Mn2 S6 Ti1 (#164); HSE06 (remark: doubtful: it includes the strain energy of another functional's geometry); E_f: -0.81 eV/atom
MnFe3N4 (Pc); PBEsol; E_f: -0.36 eV/atom
Ir1 N1 Te1 (#14); r2SCAN (remark: doubtful: two programs disagree under PBEsol); E_f: 0.27 eV/atom
La2 N1 O1 Pd4 Si4 (#123); PBEsol; E_f: -1.19 eV/atom